Simulation summary

CsKNa2Te2 (P-3m1), (10-10) surface, 13.9 Å film by HSE12 => valence band maximum below the vacuum level 4.61 eV
LaFeSi3 (I4mm), (100) surface, 6.2 Å film by r2SCAN meta-GGA => theoretical energy gap 0.00 eV
BaVS3 (C2221), (110) surface, 22.9 Å film by HSE06 hybrid DFT => CBM depth below vacuum 3.10 eV
Ta2NbRu2Cu (P4mm), (110) surface, 8.5 Å film by HSE06 hybrid DFT (remark: doubtful: it includes the strain energy of another functional's geometry) => surface energy σ 2.28 J/m2
Mn5 Nb1 V4 (#123) by DFT (PBEsol) => D(E) averaged from about 0.2 eV below to about 0.2 eV above E_F 0.417 states/eV per atom
(010) Ag1 Pd3 Te1 surface (#11), 7.1 Å film by HISS => D(E) averaged from about 0.2 eV below to about 0.2 eV above E_F 0.281 states/eV per atom
Pd3Au4Cu (C2/m), (010) surface, 8.0 Å film by DFT-LDA (remark: doubtful: it includes the strain energy of another functional's geometry) => surface energy σ 1.97 J/m2
Pt3AgCu8 (C2/m) by PET-OMat-S (machine-learned potential) => polycrystalline shear modulus in the Voigt-Reuss-Hill approximation 53.22 GPa, VRH Young's modulus 143.9 GPa, ν_VRH 0.352, polycrystalline longitudinal elastic wave velocity v_l 4.317 km/s, speed of sound (shear waves, polycrystal) 2.065 km/s, elastic-constant Debye temperature T_D 291.7 K
(11-20) Mg1 Pb1 S1 Se1 surface (#187), 8.0 Å film by HISS => theoretical direct gap E_g,dir 2.537 eV
Bi2 Cs3 K2 Li1 (#166) by TPSS => conduction-band effective mass 0.13 m₀
Ca1 Mg4 Pd2 (#136), cadmium-for-magnesium substitution (CdMg), 1 in 16 by HSE12s => D(E) averaged from about 0.4 eV below to about 0.4 eV above E_F 0.368 states/eV per atom
Ba1 Pb2 S3 (#164), neutral lead vacancy (VPb), 24-atom cell, from the pure elements by HSE06 hybrid DFT (remark: doubtful: it includes the strain energy of another functional's geometry) => defect formation enthalpy ΔH_f 2.95 eV
CrI3 (R-3), sheet, 1 layer by HSE06+D3(BJ) => magnetic moment per atom 0.75 μB per atom
Al1 As2 In1 (#38) by HSE06 hybrid DFT => D(E) averaged from about 0.4 eV below to about 0.4 eV above E_F 0.285 states/eV per atom
InGaAl4P6 (P1) by sX-LDA => directional harmonic mean hole mass ⟨1/m_h*⟩⁻¹ 0.294 m₀
potassium hexabromoiridate(IV) (K2IrBr6) (#12), neutral bromine on the iridium site (BrIr), 36-atom cell by DFT (PBEsol) (remark: doubtful: the result may have an error that comes from the set-up or the analysis) => mean outward displacement of first-shell atoms from the defect site 0.111 Å